Computed values

ordered In0.5Al0.5Sb (space group P-4m2, tetragonal) (-2.25% biaxial strain in the (001) plane) was studied in PET-OMAD-S (machine-learned potential), where its strain-induced change in total energy equals 6.258 meV per atom and its ⟨σ∥⟩ (tension positive) equals -1.427 GPa.

Within DFT-PBEsol, CuTaW2 (space group P4mm, tetragonal) is found to have a lowest q = 0 optical phonon frequency ν_opt (minus sign if imaginary) of 115.9 1/cm, a phonon-limited basal-plane resistivity at 300 K of 15.14 μΩ·cm, a phonon-limited resistivity along the c axis at 300 K of 15.97 μΩ·cm, a total EPC strength λ of 0.208 and an electronic MFP λe (T = 300 K) of 12.78 nm.